Simulation summary

- strontium disulfide (I4/mcm, No. 140): DFT-r2SCAN root-mean-square displacement of Sr along one axis at 298 K 0.097 angstrom, root-mean-square displacement of S along one axis at 298 K 0.101 angstrom